Calculated properties

BLYP predicts that MnFe₄Pt₃ (No. 6) (remark: doubtful: it includes the strain energy of another functional's geometry) has a ΔH_f of -0.04 eV atom⁻¹.
HSE06 gives ZrPd₂Ga (No. 194) (remark: doubtful: it includes the strain energy of another functional's geometry) a ΔH_f of -0.91 eV atom⁻¹.